DFT results

Compound, Symmetry, System, Functional, Remark, Result
OH-terminated amorphous SiO2 (4.1 OH nm⁻²), -, "reaction [C2H3O2]* + MoOF4 → F* + [C2H3O2]MoOF3 at a full inhibitor layer of acetic acid (bound by AcOH + OH* → C2H3O2* + H2O; 3.4 per nm²), 1.45 nm² cell", r²SCAN+rVV10, "not checked against measurements; from a constrained structure, not a true saddle; one patch of a glass that a learned potential made; the slab has a lower form", saddle-point energy relative to the isolated reactants -0.52 eV; activation energy from the adsorbed state 0.61 eV
Ta(NMe2)5 adsorbed on bare Mo(110), -, "coverage 0.89 per nm², intact", r²SCAN+rVV10, "partly dissociated, with a bond stretched by over 18%; at best metastable, as a reacted form is lower in r2SCAN+rVV10", adsorption-induced deformation energy of the surface 0.62 eV; ΔE_def of the adsorbate 4.35 eV; interaction energy between the distorted adsorbate and distorted surface -7.49 eV; nonlocal dispersion component of E_ads -1.65 eV
low-density non-crystalline InGaZnO4 (mass density 5.53 g/cm³), -, "Zn atom (bonded to 4 O; 2.51 Å from the defect) at interstitial H (charge -1; as a hydroxyl; nearest metals Zn at 2.5 Å, Ga at 2.6 Å, In at 2.7 Å, Zn at 2.8 Å and Ga at 3.0 Å)", r2SCAN, "such values missed their lab check; a learned potential made the glass; the structure isn't a minimum in HSE06; metals trap two of the electrons, and in HSE06 such forms are almost never as stable as charge +1; includes a lasting rearrangement of the glass", ⁶⁷Zn quadrupole coupling C_Q (eQV_zz/h) -13.7 MHz; asymmetry parameter of the nuclear quadrupole interaction 0.24
"bare Ru(0001) versus AlN(0001), with NH2 on three in four of the top Al atoms and NH3 on the rest", -, "initial uptake of tricarbonyl(trimethylenemethane)ruthenium after the inhibitor acetic acid (100 Pa; a layer with a one-molecule gap in each cell wherever it stays), precursor at 10 Pa", transition-state theory on r²SCAN+rVV10 (no better than guessing on published processes), "this method missed its lab check on sticking probabilities; first steps on ideal surfaces, not a film's selectivity; this approach missed its lab check on selectivity; uptake on AlN may be too low; uptake on Ru(0001) is rough", log10(R_Ru(0001)/R_AlN) for uptake at 150 °C -3.0; log10(R_Ru(0001)/R_AlN) for uptake at 250 °C -2.7; log10(R_Ru(0001)/R_AlN) for uptake at 350 °C -2.5
Zr at the coincidence-site interface formed by joining Cu(111) to Ru(0001), -, "substituting on the most open Cu site, one solute atom per 0.72 nm², matched at 13:12 surface cells, rotated by 16.1°, Ru strained by -2.7% and -2.7%", r2SCAN, "not checked against measurements; an idealized interface, with no sites tried inside the Ru", E_seg vs. substitutional solute in bulk Cu (E_seg < 0: segregation favored) -1.18 eV
surface ring cyclo[C(CH3)CH2CH2CH2CH] on Si-terminated PtSi(011) (in the setting with b < a < c), -, -, optB88-vdW//rev-vdW-DF2, the same calculation in rev-vdW-DF2 missed its lab check, adsorption energy (negative values indicate binding) -1.81 eV; ΔE_f [CH4(g)/H2(g) reference] 3.43 eV
clean tungsten (110) surface, -, "reaction C4H10O3P* + H2O → BuPO3H2 + OH* at a full inhibitor layer of butylphosphonic acid (bound by BuPO3H2 → PC4H10O3* + ½ H2; 5.4 per nm²), 1.48 nm² cell, gas at 10 Pa", transition-state theory on optB88-vdW//r²SCAN+rVV10, r2SCAN+rVV10 missed its lab check on layers' densities and losses; other bonds change too; the loss may only thin the layer, "log10 of the net rate per site in s⁻¹ at 150 °C, ignoring competing reactions -11.2; log10 of the net rate per site in s⁻¹ at 250 °C, ignoring competing reactions -9.0; log10 of the net rate per site in s⁻¹ at 350 °C, ignoring competing reactions -7.5; log10 of the net rate per site in s⁻¹ at 450 °C, ignoring competing reactions -6.4"
a-In–Ga–Zn–O with cation ratio In:Ga:Zn = 3:2:1, -, "O atom (bonded to 3 In; 3.07 Å from the defect) at interstitial H (charge -1; as a hydroxyl; nearest metals Ga at 2.4 Å, In at 2.8 Å, In at 2.9 Å, In at 3.1 Å and Ga at 3.1 Å)", r2SCAN, "not checked against measurements; a learned potential made the glass; metals trap two of the electrons, and in HSE06 such forms are almost never as stable as charge +1; includes a lasting rearrangement of the glass; without the cell's charged background, about 0.2 eV higher per unit of positive charge; with the core hole its sign may differ", "O 1s binding energy shift in the initial-state approximation, relative to the O mean in the pristine film -0.23 eV; initial-state O 1s core-level binding energy shift relative to the same atom in the defect-free structure -0.36 eV"
the reaction OSiO* → SiO* + O* on Al/Co-terminated CoAl(110), -, -, r²SCAN+rVV10//rev-vdW-DF2, the same calculation in rev-vdW-DF2 missed its lab check; the slab's lower magnetic state isn't used, "forward barrier E_a,fwd, referenced to the adsorbed reactant 0.30 eV"
elementary step AlH(CH3)2* → Al(CH3)2* + H* at the Al/Ni-terminated (110) surface of NiAl, -, -, optB88-vdW//rev-vdW-DF2, the same calculation in rev-vdW-DF2 missed its lab check, "forward barrier E_a,fwd, referenced to the adsorbed reactant 0.08 eV; apparent activation barrier, referenced to the gas-phase reactant -1.64 eV"
Ir(111) with an adatom, -, "added Ir atom (originally bonded to 3 Ir) carrying 1 hfac, 1.59 nm² cell", r²SCAN+rVV10, -, "Bader charge of the Ir atom 0.51 e; total net charge on the ligands (Bader) -0.60 e; displacement of the Ir atom away from the surface -0.05 Å; minimum bond length of the Ir atom to the surface 2.46 Å; remaining surface coordination of the Ir atom, ligands excluded 3"
"slab model of the monoclinic ZrO2 (110) surface (P21/c, free-standing, 6 cation layers)", -, bare, one-shot HSE06 on r²SCAN+rVV10 orbitals and geometries, not checked against measurements; the k-mesh can miss a band edge, average bulk-based EA of the two surfaces 1.48 eV
Si0.5Ge0.5(100)(2×1) with one H per dimer atom, -, "etch step H(g) → H (on its neighbour Ge), with the surface's Ge-Ge parted (the first reaction of H• near the Ge-Ge back bond of (*Ge)2GeH2; once the site has reacted with 1 H2), 1.22 nm² cell", r²SCAN+rVV10, this method missed its lab check on barriers; another bond may react more easily; no saddle was found; one random arrangement of the alloy; semilocal DFT tends to lower or remove radicals' barriers, energy barrier from the start of the reaction path 0.00 eV
beta-gallium oxide, C2/m, "defect pair of a hydrogen interstitial and a hydrogen interstitial, charge 0, atom: Ga with 6 O at 1.93 to 2.05 Å, 2.4 Å from the defect", PBEsol ΔSCF on r²SCAN geometries, "such values missed their lab check, which had only other elements", Ga 2p core-level shift relative to the same site in the perfect crystal 0.07 eV; Ga 2p binding energy minus its site-averaged value in the defect-free lattice 0.00 eV
the reaction chain-C6* → CCCCC* + C* on Si-terminated MnP-type RhSi(011) (axes b < a < c), -, chain-C6: a chain of bare carbon atoms, rev-vdW-DF2, -, "C···C distance in the TS, breaking bond 2.31 Å; imaginary frequency of the transition state (magnitude, rigid slab) 155 cm⁻¹; q_Bader(ads) at the TS -3.06 e; E_ZPE(TS) − E_ZPE(IS) -0.07 eV"
bixbyite indium oxide, -, "magnesium interstitial, in the lowest form on its migration path", r2SCAN, not checked against measurements, "lowest eigenvalue of the elastic dipole tensor in charge state +2, with the Fermi level at the VBM (positive for lattice expansion) 6.5 eV; second-largest principal value of the elastic dipole tensor P_ij at q = +2 with the Fermi level at the valence band edge (positive sign for expansion) 6.5 eV; highest principal component of the elastic dipole tensor, P_max (charge state +2, Fermi level at the valence band maximum, positive for expansion of the host) 10.7 eV"
4H-silicon carbide, -, "manganese replacing silicon, 4H polytype, charge +1, spin 1, on the hexagonal site of Si, about C3v symmetry, nucleus: Mn with 4 C at 1.91 to 1.92 Å, part of the defect and with the most spin", PBEsol on HSE06 geometries, not checked against measurements; may be spin-contaminated, ⁵⁵Mn quadrupole coupling constant C_Q 1.84 MHz
niobium disilicide (NbSi2), P6_222, "unsupported Ø 0.45 nm nanowire with [10-10] axial orientation, made, 9 atoms per repeat, as Nb3Si6", r2SCAN, this method missed its lab check on elements' work functions; partly reconstructed from the ideal cut, Φ 4.58 eV
Si–C bond cleavage by aqueous HF2⁻ in the low-k organosilicate cluster model SiF3-CH3, -, "1 further explicit water, etchant at 1 mol/L, associative path", ωB97M-V/C-PCM//B3LYP-D4, "this method missed its lab check; B3LYP-D4 and ωB97M-V disagree, so the saddle may be misplaced; with so few waters the separated reactants lie too high, so the etchant seems too reactive", Gibbs free energy of activation ΔG‡ at 25 °C for the greatest climb from the reactants or any previously reached minimum 129.0 kJ/mol; base-10 logarithm of the per-bond Eyring rate in s⁻¹ at 25 °C and an etchant concentration of 1 mol L⁻¹ -9.8
bare RuAl(110), -, "C atom (in CF; bonded to F, and to Ru of the surface) of reacted CF3 (split into CF (on Ru) and 2 × F (on Al and Ru)), coverage 1.00 per nm²", PBEsol ΔSCF on r²SCAN+rVV10 geometries, not checked against measurements; other products may be lower, E_B(C 1s) + Φ(adsorbate-free surface) − E_B(C 1s of C bonded to 4 H in gas-phase CH4) 0.02 eV
RhCl(CO)2* on Rh(111), -, -, detailed balance with unit sticking on rev-vdW-DF2, this method missed its lab check on binding energies, log10(k_des/s⁻¹) at 200 °C -19.3; log10(k_des/s⁻¹) at 300 °C -12.8; log10(k_des/s⁻¹) at 400 °C -8.3
gas-phase reaction Si(iBu)F3 → SiHF3 + Me2C=CH2, -, -, PBE0-D3(BJ), -, size of the imaginary frequency along the reaction coordinate at the transition state 538 cm⁻¹; TS C-H bond distance (cleaving bond) 1.883 Å; TS Si-C bond distance (cleaving bond) 2.036 Å; forming Si-H bond length in the transition state 1.568 Å
zinc-blende cadmium telluride, F-43m, "copper replacing cadmium, with the pure elements as reservoirs", r²SCAN+rVV10 with HSE06 band edges, not checked against measurements, formation energy (E_F = E_g/2) 1.27 eV; favoured charge state with the Fermi energy at the middle of the band gap -1 e
"fluorinated α-Al2O3(1-102), with 8.2 terminal F and 8.2 bridging F per nm²", -, surface F atom (bonded to Al; level with the surface's top heavy atom; one of 10 alike), r²SCAN on r²SCAN+rVV10 geometries, "the surface is metastable, as it has a lower form", "atoms-in-molecules (AIM) charge on F in the ground state -0.82 e; F Bader charge (core-hole state, incl. hole charge) 0.03 e"